Task: estimate the DFT (LDA) result for a 2D form of Ga4TeSeS2 (remark: doubtful: the cell and its end members may not have kept one structure).
Answer: mixing enthalpy ΔH_mix with respect to Ga2SeS and Ga2TeS in the same 2D structure -0.092 meV/atom